| Formula | Case | Functional | Remark | Harmonic O-H stretching frequency [cm-1] | O–H bond length [Å] | net Bader charge of H [e] |
|---|---|---|---|---|---|---|
| interstitial hydrogen in amorphous indium tin zinc oxide (In:Sn:Zn = 4:1:1) | charge +1, hydroxyl O bonded to Zn at 2.11 Å and In at 2.19 and 2.25 Å, next O at 1.73 Å from H | DFT-r2SCAN | a learned potential made the glass; this method's wavenumbers just missed their lab check | 3228 | 0.990 | 0.61 |